At the hybrid DFT (HSE06) level, the (Ba_Hf + Ti_Hf) complex in monoclinic HfO2 (charge -3, spin 1/2, about C1 symmetry, nucleus: O with 3 Hf at 2.00 to 2.18 Å, 2.96 Å from the atom with the most spin) shows a net p spin on the atom (in its PAW sphere) of 0.004 electrons.
According to hybrid DFT (HSE06), the (F_O + N_O) complex in θ-Al2O3 [C2/m] (charge -1, spin 1/2, on the O site with 3 Al at a mean 1.83 Å and the O site with 4 Al at a mean 1.93 Å, about C1 symmetry, nucleus: O with 4 Al at 1.80 to 1.98 Å, 1.8 Å from the atom with the most spin) (remark: this charge is never the stable one) has a net p spin on the atom (in its PAW sphere) of 0.020 electrons.
According to hybrid DFT (HSE06), Ga on Hf's site next to N on O's site in HfZrO4 [Pc] (polar orthorhombic phase, Hf and Zr in alternate (001) planes, charge -1, spin 1/2, on the O site with 2 Hf and 1 Zr at a mean 2.11 Å, about C1 symmetry, nucleus: O with 1 Hf at 2.03 Å and 2 Zr at 2.03 to 2.13 Å, 2.91 Å from the atom with the most spin) (remark: this charge is never the stable one) has a net p spin on the atom (in its PAW sphere) of 0.012 electrons.